* CrNO5Ta2 [Cmmm]: r2SCAN+U net magnetic moment μ 0.00 μB per atom
* Cl5CsK2Sr [Immm]: r2SCAN+rVV10 conduction-band effective mass along c 0.46 m_0, effective electron mass in the a direction 0.46 m_0, electron effective mass me* along the b direction 0.50 m_0
* FrInO8Se2 [P-3]: r2SCAN + SOC magnitude of the valence-band spin splitting 0.00 meV, k-linear spin-splitting coefficient of the valence band 0.00 eV Å, spin-splitting energy ΔE (CB) 0.00 meV, spin-splitting parameter α of the conduction band 0.00 eV Å
* Al3Cu3Ti2 [Pmmm]: DFT-r2SCAN number of 3d electrons per titanium atom in filled states 3.1, barycentre of the filled part of the Ti 3d band referenced to the Fermi energy -1.54 eV, number of 3d electrons per copper atom in filled states 9.7, barycentre of the filled part of the Cu 3d band referenced to the Fermi energy -3.22 eV, number of 3p electrons per aluminum atom in filled states 2.5, barycentre of the filled part of the Al 3p band referenced to the Fermi energy -3.29 eV